Q: What does r2SCAN+D3(BJ)-ATM give for TiSiO4 in F-43m (remark: doubtful)?
A: The direction-averaged hole mass mh (harmonic mean) is 1.653 m₀.

Q: What does PBEsol give for Na5Cl4Br in R-3m?
A: The direction-averaged hole mass mh (harmonic mean) is 1.171 m₀.

Task: estimate the r2SCAN+rVV10 result for fergusonite yttrium niobate in C2/c (uniaxial strain ε = +0.75% along [001]).
Answer: direction-averaged hole mass mh (harmonic mean) 1.751 m₀

Q: What does LDA give for a sheet of PbSnO2 (+1.6% biaxial strain in its plane)?
A: The direction-averaged hole mass mh (harmonic mean) is 3.697 m₀.

Task: estimate the PBEsol result for a freestanding sheet of Sb₂AsPS₈.
Answer: direction-averaged hole mass mh (harmonic mean) 0.232 m₀

Q: What does PBE give for ordered Sc₀.₂₅Ga₀.₂₅Al₀.₅N in P4/mmm?
A: The direction-averaged hole mass mh (harmonic mean) is 0.330 m₀.

Task: estimate the optB86b-vdW result for a freestanding sheet of ordered In₀.₅Ga₀.₅S (+0.5% equibiaxial in-plane strain).
Answer: direction-averaged hole mass mh (harmonic mean) 3.529 m₀, strain energy per atom 0.300 meV per atom and avg. in-plane σ2D (tension > 0) 0.439 N/m

Q: What does PBE give for AsTaO₄ in Cmmm (remark: doubtful)?
A: The direction-averaged hole mass mh (harmonic mean) is 1.941 m₀.

Q: What does PBE give for Sr₂HfSnO₆ in I4/m (remark: doubtful)?
A: The direction-averaged hole mass mh (harmonic mean) is 2.304 m₀.

Q: What does r²SCAN give for ordered W₀.₂₅Mo₀.₇₅S₂ in P6̄m2 (uniaxial strain ε = +0.75% along [112̄0])?
A: The direction-averaged hole mass mh (harmonic mean) is 0.672 m₀.

Task: estimate the PBEsol result for ordered Mg₀.₅Zn₀.₅SiO₃ in R3 (remark: doubtful).
Answer: direction-averaged hole mass mh (harmonic mean) 2.093 m₀

Experimentally, unstrained SiC (6H, P63mc) has a hole mass of 1 m_e.
Q: What does mBJ give for 6H-SiC in P63mc (-0.8% biaxial strain in the (0001) plane)?
A: The direction-averaged hole mass mh (harmonic mean) is 0.694 m₀.

Task: estimate the PBEsol+D3(BJ) result for alpha-NaH2N in Fddd (+4.5% uniaxial strain along [001]) (remark: doubtful: it relaxed to a cell whose proportions differ from the given one's by over 8%).
Answer: direction-averaged hole mass mh (harmonic mean) 2.721 m₀, strain energy per atom 1.548 meV per atom and uniaxial stress (tension positive) 0.929 GPa

Task: estimate the PBE result for Sc₃YGa₂N₆ in Cm (lattice parameters set to Sc₃YAl₂N₆ values).
Answer: direction-averaged hole mass mh (harmonic mean) 0.657 m₀

Q: What does LDA give for W₂TeO₉ in Cm (remark: doubtful)?
A: The direction-averaged hole mass mh (harmonic mean) is 1.705 m₀.

Task: estimate the PBEsol result for AlScTa₂O₈ in P2 (uniaxial strain ε = +2% along [001]).
Answer: direction-averaged hole mass mh (harmonic mean) 1.944 m₀, strain energy per atom 3.298 meV per atom and uniaxial stress (tension positive) 5.144 GPa

Task: estimate the rSCAN result for Sr₂ZrPbO₆ in P4/mmm (remark: doubtful).
Answer: direction-averaged hole mass mh (harmonic mean) 1.276 m₀

Task: estimate the PBE result for Y₃Sc₃InN₇ in R3m (uniaxial strain ε = +3% along [0001]).
Answer: direction-averaged hole mass mh (harmonic mean) 0.428 m₀, strain energy per atom 11.37 meV per atom and uniaxial stress (tension positive) 9.495 GPa

Q: What does PBE give for ordered Hf₀.₂₅Ti₀.₇₅O₂ in Immm (+1.5% axial strain along [010] at fixed cross-section)?
A: The direction-averaged hole mass mh (harmonic mean) is 3.231 m₀, the strain energy per atom is 3.148 meV per atom and the uniaxial stress (tension positive) is 5.886 GPa.

Q: What does PBE give for Li₂HfWO₆ in R3 (+4.5% shear deformation between [0001] and [11̄00]) (remark: doubtful)?
A: The direction-averaged hole mass mh (harmonic mean) is 2.540 m₀.

Q: What does TPSS give for ZrSiC2 in P63mc (+2.4% biaxial strain in the (0001) plane)?
A: The direction-averaged hole mass mh (harmonic mean) is 0.942 m₀.

Task: estimate the LDA result for ordered MoSe₀.₅Te₁.₅ in P3m1 (ε_biax = +1.5% in the (0001) plane).
Answer: direction-averaged hole mass mh (harmonic mean) 1.373 m₀

In experiments on Bi2Te3 (R-3m), the hole mass is 0.2 m_e (300 K).
Task: estimate the PBE+D3(BJ) result for bismuth telluride in R3̄m (remark: doubtful: the gap is so narrow that the bands may be inverted).
Answer: direction-averaged hole mass mh (harmonic mean) 0.064 m₀

Q: What does LDA give for strontium germanate in R32 (under 15 GPa)?
A: The direction-averaged hole mass mh (harmonic mean) is 2.027 m₀.